1. CrNi$_{5}$Zn$_{4}$ in P4/mmm: DFT-r2SCAN density of states at the Fermi energy 0.47 per eV per atom
2. Ba$_{2}$InSn$_{6}$ in P-3m1: DFT-r2SCAN density of states at the Fermi energy 0.41 per eV per atom